Simulation summary

Task: estimate the r²SCAN+D3(BJ)-ATM result for the (11$\bar{2}$0) surface of strontium stannate (R$\bar{3}$c) (5.8 Å thick film).
Answer: electron affinity 3.46 eV

Task: estimate the r²SCAN+D3(BJ)-ATM result for the (101) surface of copper zinc iodide Cu$_2$ZnI$_4$ (I$\bar{4}$2m) (21.3 Å thick film).
Answer: electron affinity 3.03 eV

Q: What does HSE06 give for the (100) surface of Cs$_2$GeI$_4$ (I4/mmm) (8.7 Å thick film)?
A: The electron affinity is 3.55 eV.

Task: estimate the r2SCAN result for a sheet of Sr2ZnO2I2.
Answer: electron affinity 3.31 eV

Q: What does HISS give for the (100) surface of Li$_2$MnTeO$_6$ (C2) (7.1 Å thick film)?
A: The electron affinity is 5.29 eV.

Q: What does HLE16 give for the (010) surface of gallium aluminum arsenide Ga$_2$AlAs$_3$ (Cc) (6.9 Å thick film)?
A: The electron affinity is 4.57 eV.

Task: estimate the HSE03+SOC result for the (001) surface of Sc$_2$GeTe$_4$ (P$\bar{1}$) (12.8 Å thick film).
Answer: electron affinity 4.53 eV

Q: What does LDA give for a 2D sheet of ordered W$_{0.5}$Mo$_{0.5}$S$_2$?
A: The electron affinity is 4.31 eV.

Q: What does r²SCAN+D3(BJ) give for the (001) surface of CsTeSe$_3$ (P2$_1$/c) (6.5 Å thick film)?
A: The electron affinity is 3.34 eV.

Task: estimate the r²SCAN+rVV10 result for the (0001) surface of magnesium nickel oxide MgNiO$_3$ (R$\bar{3}$) (13.5 Å thick film).
Answer: electron affinity 6.50 eV

Q: What does r2SCAN give for the (010) surface of GaAl$_2$AsSb$_2$ (Cm) (4.2 Å thick film)?
A: The electron affinity is 3.64 eV.

Q: What does HSEsol give for the (010) surface of yttrium chromium manganese oxide Y$_2$CrMnO$_6$ (P2$_1$/c) (8.5 Å thick film) (remark: not the ground state)?
A: The electron affinity is 3.28 eV.

Task: estimate the HISS result for the (100) surface of Ag$_2$GeS$_2$Te (Imm2) (4.1 Å thick film).
Answer: electron affinity 3.52 eV

Task: estimate the LDA result for a sheet of VOF3 (P21/c) (1 layer).
Answer: electron affinity 6.58 eV

Task: estimate the r²SCAN+D3(BJ) result for a 2D sheet of BiSbSe$_3$ (Pmn2$_1$) (2 monolayers).
Answer: electron affinity 4.37 eV

Task: estimate the LDA result for a 2D sheet of tungsten molybdenum sulfide WMo$_2$S$_6$ (Cm) (2 monolayers) (remark: doubtful).
Answer: electron affinity 4.63 eV